At the RPA@r²SCAN level, Mg3CuO4 (Pm-3m) shows an energy of formation of -2.4 eV per atom. According to r2SCAN meta-GGA, an I dopant on a Se site (site 1 of 2) in Pd5 Se4 (P2<sub>1</sub>/c) (substitution level 1/16) has a density of states within about 0.4 eV of the Fermi level of 0.444 states/eV per atom. According to HSE06 hybrid DFT, the (11-20) surface of Sc2InSe (P63/mmc) (7.3 Å film) (remark: doubtful: it includes the strain energy of another functional's geometry) has a surface energy of 1.0 J/m². At the SCAN+rVV10 level, a (100)-oriented Ba2 Ir1 O4 surface (I4/mmm) (4.0 Å thick film) shows a work function of 2.7 eV.